Compound; Space group; System; expt.; Functional; Calculated band gap [eV]
BaCuSi; P4/nmm; (100) surface, 6.2 Å film; -; rev-vdW-DF2; 0.0
IrRhIn2; No. 225; (110) face, 11.3 Å thick; -; HISS+SOC; 0.0
HfTiIr4Ga2; Cmmm; -; -; SOGGA; 0.0
CuMnGaSe3; P1; -; -; PBEsol+DMFT; 0.8
scheelite-type YAsO4; I41/a; -; -; r2SCANh; 5.9
Co4CuSe8; No. 216; -; -; OFR2; 0.0
V2Ir3Al; No. 123; -; -; DFT (PBEsol); 0.0
Sc3NiGa3Ge2; No. 189; (10-10) face, 17.2 Å thick; -; HSE06 hybrid DFT; 0.0
InAlTe2S; No. 8; -; -; GW (G0W0@PBE); 1.1
LuInSe2; No. 8; -; -; HSE06 hybrid DFT; 1.1
H2MgHgO2F2; Pm; -; -; HSE06 hybrid DFT; 3.0
CoCuSn4; No. 166; (11-20) face, 6.6 Å thick; -; SOGGA; 0.0
LiInSe2; No. 141; -; LiInSe2 (Pna21): band gap 2.85 eV; MS-B86bl; 0.7
YPtAg; No. 11; -; -; HSE12+SOC; 0.0
PdSn; -; (110) film, ca. 10 Å thick, outermost tin exchanged for lead; -; r2SCAN meta-GGA; 0.0
Bi4Se2S; No. 12; -; -; PBEsol+D3(BJ); 0.0
Co3PdNi; R3m; (11-20) surface, 8.9 Å film; -; DFT (PBEsol); 0.0
Cs2Tl3I2Br3; C2/m; -; -; HSE06 hybrid DFT; 3.5
Mg2Zn3Se4Te; No. 8; -; -; HSE06 hybrid DFT; 1.5
V5Mo4Rh; P4/mmm; -; -; HSE12s; 0.0
Ca2Cu2Ga; No. 71; (100) face, 8.5 Å thick; -; DFT (PBEsol); 0.0
Sc2Ag2SnS6; No. 12; (010) face, 5.6 Å thick; -; r2SCAN+rVV10; 1.1
SnGe3; Imm2; (110) surface, 11.9 Å film, hydrogen-capped; -; HSE06 hybrid DFT; 1.1
Ba4Sr8Mg3In; No. 107; -; -; HSE06 hybrid DFT; 0.0